parallel bilayer of CdI2-type ZnBr2 on SnS2 with its upper layer shifted 5/12 of the cell's long diagonal from AbC CaB stacking, commensurate cell strained to a common lattice, A/B/C lettering from the lowest plane up, upper case for anions, AbC AbC at a shift of 1/3 by r2SCAN+rVV10 (remark: not checked against measurements) -> stacking energy relative to AbC AbC 7.34 meV per unit cell, interlayer separation measured between the facing planes of atoms 3.264 Å, electrostatic potential difference (vacuum above minus vacuum below) 89.5 mV
SnSSe/ZrS2 heterobilayer (top/bottom) in AbC/CaB stacking, upper layer S-Sn-Se bottom to top, sites labeled bottom to top, uppercase for anions and lowercase for cations, strained to the same lattice parameter by rev-vdW-DF2 (remark: not checked against measurements; sensitive to the choice of valence shells) -> stacking energy relative to AbC AbC 81.16 meV per unit cell, interlayer separation measured between the facing planes of atoms 3.541 Å